- beryllium telluride [P6_3mc, No. 186]: PBEsol, with HSE06's band energies hole momentum relaxation time 160 fs, hole mobility along the highest-mobility axis (full matrix elements) 750 cm² V⁻¹ s⁻¹, m*_DOS,h (HSE06 bands) 0.42 m0, hole mobility parallel to the c axis of a uniaxial crystal 360 cm² V⁻¹ s⁻¹, magnitude of the Seebeck coefficient at a hole concentration of 10¹⁸ cm⁻³ in that model 340 μV/K, hole mobility weighted by the density-of-states effective mass to the power 3/2 170 cm² V⁻¹ s⁻¹
- 2H-lead iodide: PBEsol, with HSE06's band energies hole momentum relaxation time 9 fs, hole mobility along the highest-mobility axis (full matrix elements) 24 cm² V⁻¹ s⁻¹, m*_DOS,h (HSE06 bands) 0.58 m0, hole mobility parallel to the c axis of a uniaxial crystal 23 cm² V⁻¹ s⁻¹, magnitude of the Seebeck coefficient at a hole concentration of 10¹⁸ cm⁻³ in that model 420 μV/K, hole mobility weighted by the density-of-states effective mass to the power 3/2 10 cm² V⁻¹ s⁻¹